Calculations on NaFeCr₂O₈ (C2/m) with r2SCAN+U yield a calculated band gap of 2.18 eV.
With r2SCAN meta-GGA, we obtain for Ti₄V₃N₈ (R3̄m) a net spin moment of 0.00 μB/atom.
Calculations on In5BiSe (P321) with r2SCAN+rVV10 yield a crystallographic density Dx of 7.01 g/cm^3, a formation energy ΔEcp relative to the most competing phases of 84 meV per atom, a cohesive energy Ec of 2.75 eV atom⁻¹ and a DOS at the Fermi level of 0.35 per eV per atom.
With r2SCAN meta-GGA, we obtain for the MnAl₄N₅(120) surface (I4̄) an E_surf of 2.11 J/m².